DFT results

With B2GP-PLYP-D3(BJ)//ωB97X-D3(BJ), we obtain for the gas-phase electron–BHI2 collision process yielding the BHI⁺ fragment ion, a neutral I atom and 2 free electrons (remark: not checked against measurements) a thermochemical threshold energy at 0 K of 10.73 eV. With PBE0-D3(BJ)//ωB97X-D3(BJ), we obtain for the gas-phase dissociative ionization e⁻ + SnEtCl → SnCl + C2H5⁺ + 2 e⁻ (remark: not checked against measurements) a thermochemical threshold energy at 0 K of 10.25 eV. Calculations on the gas-phase dissociative ionization e⁻ + Sn(OH)(Me-amd) → Sn(OH)⁺ + Me-amd + 2 e⁻ (Me-amd: N,N'-dimethylacetamidinato) with r2SCAN-D4//ωB97X-D3(BJ) (remark: not checked against measurements) yield a thermochemical threshold energy at 0 K of 10.15 eV. With r2SCAN-D4//ωB97X-D3(BJ), we obtain for the gas-phase dissociative ionization e⁻ + GeHFCl → GeHCl⁺ + F + 2 e⁻ (remark: not checked against measurements) a thermochemical threshold energy at 0 K of 13.26 eV. Calculations on the gas-phase dissociative ionization e⁻ + AlH(iBu) → Al(iBu)⁺ + H + 2 e⁻ with B2GP-PLYP-D3(BJ)//ωB97X-D3(BJ) (remark: not checked against measurements) yield a thermochemical threshold energy at 0 K of 9.13 eV. Calculations on the gas-phase dissociative ionization e⁻ + AlMe(hfac) → Al(hfac) + CH3⁺ + 2 e⁻ (hfac: hexafluoroacetylacetonato) with r2SCAN-D4//ωB97X-D3(BJ) (remark: not checked against measurements) yield a thermochemical threshold energy at 0 K of 13.26 eV. With ωB97M-V//ωB97X-D3(BJ), we obtain for the gas-phase ion-pair formation e⁻ + Ir(acac)(CO)2 → Ir(acac)(CO)⁻ + CO⁺ + e⁻ (acac: acetylacetonato) (remark: not checked against measurements) a thermochemical threshold energy at 0 K of 15.46 eV. With ωB97M-V//ωB97X-D3(BJ), we obtain for the gas-phase dissociative ionization e⁻ + FeCp(SiH3)(CO) → Fe(SiH3)(CO)⁺ + Cp + 2 e⁻ (remark: not checked against measurements; a ground state's spin is unsure; spin-contaminated) a thermochemical threshold energy at 0 K of 10.70 eV. Calculations on the reaction Ni(PF3)2(g) + e⁻ → Ni(PF3)⁺(g) + PF3⁻(g) + e⁻ with r2SCAN-D4//ωB97X-D3(BJ) (remark: not checked against measurements; the double hybrid and the other functionals disagree) yield a thermochemical threshold energy at 0 K of 9.78 eV. Calculations on the ionizing electron–Mo(PF3)4 collision in the gas phase that yields the Mo(PF3)3 cation, a neutral PF3 fragment and 2 free electrons with PBE0-D3(BJ)//ωB97X-D3(BJ) (remark: not checked against measurements) yield a thermochemical threshold energy at 0 K of 9.68 eV. With B2GP-PLYP-D3(BJ)//ωB97X-D3(BJ), we obtain for the gas-phase dissociative electron attachment e⁻ + Te(iPr)F → Te(iPr)⁻ + F (remark: not checked against measurements) a thermochemical threshold energy at 0 K of 1.82 eV. Calculations on the gas-phase dissociative ionization e⁻ + AsOBr2 → AsOBr + Br⁺ + 2 e⁻ with PBE0-D3(BJ)//ωB97X-D3(BJ) (remark: not checked against measurements) yield a thermochemical threshold energy at 0 K of 12.79 eV. With PBE0-D3(BJ)//ωB97X-D3(BJ), we obtain for the gas-phase dissociative electron attachment e⁻ + Ir(hfac)(cod) → Ir(cod) + hfac⁻ (cod: 1,5-cyclooctadiene, hfac: hexafluoroacetylacetonato) (remark: not checked against measurements) a thermochemical threshold energy at 0 K of 1.40 eV. With CCSD(T)//ωB97X-D3(BJ), we obtain for the gas-phase dissociative ionization e⁻ + CH2=C=O → CHCO⁺ + H + 2 e⁻ (parent molecule: ketene) a thermochemical threshold energy at 0 K of 14.44 eV. With r2SCAN-D4//ωB97X-D3(BJ), we obtain for dissociative electron attachment to gas-phase CH3Cl yielding CH3⁻ + Cl (remark: not checked against measurements) a thermochemical threshold energy at 0 K of 3.52 eV. Calculations on the gas-phase ion-pair formation e⁻ + Si(NMe2)3(NEtMe) → Si(NMe2)2(NEtMe)⁺ + NMe2⁻ + e⁻ with B2GP-PLYP-D3(BJ)//ωB97X-D3(BJ) (remark: not checked against measurements) yield a thermochemical threshold energy at 0 K of 8.52 eV. Calculations on the gas-phase dissociative ionization e⁻ + SbHMe → SbMe + H⁺ + 2 e⁻ with B2GP-PLYP-D3(BJ)//ωB97X-D3(BJ) (remark: not checked against measurements) yield a thermochemical threshold energy at 0 K of 16.11 eV. With r2SCAN-D4//ωB97X-D3(BJ), we obtain for F⁻ formation from gaseous CHFClBr by electron-induced ion-pair dissociation, leaving CHClBr⁺ (remark: not checked against measurements) a thermochemical threshold energy at 0 K of 9.41 eV. With ωB97M-V//ωB97X-D3(BJ), we obtain for the gas-phase dissociative ionization e⁻ + Li(OAc) → Li⁺ + OAc + 2 e⁻ (remark: not checked against measurements) a thermochemical threshold energy at 0 K of 10.62 eV. With r2SCAN-D4//ωB97X-D3(BJ), we obtain for the gas-phase electron–CHCl2Br collision process yielding the CCl2Br⁺ fragment ion, a neutral H atom and 2 free electrons a thermochemical threshold energy at 0 K of 11.65 eV. Calculations on the gas-phase ion-pair formation e⁻ + ZnMe(Me-amd) → Zn(Me-amd)⁺ + CH3⁻ + e⁻ (Me-amd: N,N'-dimethylacetamidinato) with r2SCAN-D4//ωB97X-D3(BJ) (remark: not checked against measurements) yield a thermochemical threshold energy at 0 K of 9.71 eV. Calculations on the gas-phase dissociative electron attachment e⁻ + GaMe2(iPr) → GaMe(iPr)⁻ + CH3 with r2SCAN-D4//ωB97X-D3(BJ) (remark: not checked against measurements) yield a thermochemical threshold energy at 0 K of 1.97 eV. With CCSD(T)//ωB97X-D3(BJ), we obtain for the gas-phase dissociative electron attachment e⁻ + SbCl3(PH3) → SbCl2(PH3)⁻ + Cl (remark: not checked against measurements) a thermochemical threshold energy at 0 K of 1.45 eV. With ωB97M-V//ωB97X-D3(BJ), we obtain for the gas-phase dissociative ionization e⁻ + SiF(NMe2)2 → Si(NMe2)2 + F⁺ + 2 e⁻ (remark: not checked against measurements) a thermochemical threshold energy at 0 K of 21.96 eV.